Simulation summary

A neutral missing Hf atom in β-ClHfN (24 atoms/cell) was studied in PBE+D3(BJ), where its average outward breathing displacement of the defect's nearest neighbours equals 0.124 angstrom and its largest displacement of a host atom equals 0.149 angstrom.

Within DFT-PBEsol, a neutral Cr-on-Nb antisite (site 2 of 2) in CrNb3S6 (P6322) (40-atom cell) is found to have an average outward breathing displacement of the defect's nearest neighbours of -0.107 angstrom and a largest displacement of a host atom of 0.146 angstrom.

Within DFT-PBEsol, a neutral missing Co atom in layered CoLiO2 (28 atoms/cell) is found to have an average outward breathing displacement of the defect's nearest neighbours of 0.175 angstrom and a largest displacement of a host atom of 0.187 angstrom.

Within PBE+D3(BJ), a neutral missing Mo atom in ordered W0.5Mo0.5S2 (P-6m2) (biaxially strained by +2% in the (0001) plane, cell of 24 atoms) is found to have an average outward breathing displacement of the defect's nearest neighbours of 0.016 angstrom and a largest displacement of a host atom of 0.045 angstrom.

Within rev-vdW-DF2, a neutral Te vacancy (next to 3 Ge and 3 Sb) in GeBiSbTe4 (R3m) (28-atom cell) is found to have an average outward breathing displacement of the defect's nearest neighbours of -0.110 angstrom and a largest displacement of a host atom of 0.473 angstrom.

Within DFT-PBEsol, a neutral Y antisite on the In site in Y3InN4 (yttrium indium nitride) (Pmmm) (32 atoms/cell) is found to have an average outward breathing displacement of the defect's nearest neighbours of -0.016 angstrom and a largest displacement of a host atom of 0.054 angstrom.

Within PBE+D3(BJ), a neutral missing In atom (site 1 of 2) in InS (indium sulfide) (P-6m2) (biaxially strained by +3% in the (0001) plane, cell of 32 atoms) is found to have an average outward breathing displacement of the defect's nearest neighbours of 0.030 angstrom and a largest displacement of a host atom of 0.829 angstrom.

A neutral Ir antisite on the Al site in Al-Ir compound Al2Ir (P4/mmm) (24 atoms/cell) was studied in DFT-PBE, where its average outward breathing displacement of the defect's nearest neighbours equals -0.046 angstrom and its largest displacement of a host atom equals 0.271 angstrom.

A neutral missing Ti atom in O4SiTi (C2/m) (36 atoms/cell) was studied in DFT-r2SCAN, where its average outward breathing displacement of the defect's nearest neighbours equals 0.214 angstrom and its largest displacement of a host atom equals 2.008 angstrom.

Within DFT (LDA), a neutral missing vanadium atom in KSc3VP4 (potassium scandium vanadium phosphide) (P-43m) (36 atoms/cell) is found to have an average outward breathing displacement of the defect's nearest neighbours of 0.118 angstrom and a largest displacement of a host atom of 0.171 angstrom.

Within DFT-PBEsol, a neutral missing P atom in AsGa3P2 (I-4m2) (30 atoms/cell) is found to have an average outward breathing displacement of the defect's nearest neighbours of -0.232 angstrom and a largest displacement of a host atom of 0.375 angstrom.

A neutral Ge vacancy in GeSb2SeTe3 (R3m) (28-atom cell) was studied in rev-vdW-DF2, where its average outward breathing displacement of the defect's nearest neighbours equals -0.047 angstrom and its largest displacement of a host atom equals 0.211 angstrom.

Within DFT-r2SCAN, a neutral Ga-on-As antisite (next to 1 Al and 3 In) in In2GaAlAs4 (R3m) (32-atom cell) is found to have an average outward breathing displacement of the defect's nearest neighbours of 0.009 angstrom and a largest displacement of a host atom of 0.137 angstrom.

Within DFT-PBEsol, a neutral N vacancy (next to 2 Sc and 4 Y) in ScYN2 (P4/mmm) (32-atom cell) is found to have an average outward breathing displacement of the defect's nearest neighbours of 0.066 angstrom and a largest displacement of a host atom of 0.134 angstrom.

Within DFT-PBE, a neutral missing Ga atom in AlGaNP (P3m1) (36 atoms/cell) is found to have an average outward breathing displacement of the defect's nearest neighbours of 0.270 angstrom and a largest displacement of a host atom of 0.453 angstrom.

A neutral As antisite on the In site in InGaAlAs3 (indium gallium aluminum arsenide) (P3m1) (24 atoms/cell) was studied in DFT-PBE, where its average outward breathing displacement of the defect's nearest neighbours equals 0.003 angstrom and its largest displacement of a host atom equals 0.073 angstrom.